Computed values

[r²SCAN] Li2PdPb2 (Fddd): ε′(633 nm) = -4.8, dielectric loss factor ε″ at 633 nm wavelength = 8.1
[r²SCAN] Zr6RuAl2 (P-62m): ε′(633 nm) = 3.8, dielectric loss factor ε″ at 633 nm wavelength = 20
[r²SCAN] CaCu6Zn6 (Immm): ε′(633 nm) = -20, dielectric loss factor ε″ at 633 nm wavelength = 11
[r²SCAN+rVV10] monoclinic Br₄CClSc₄ (C2/m): ε′(633 nm) = 4.5, dielectric loss factor ε″ at 633 nm wavelength = 6.7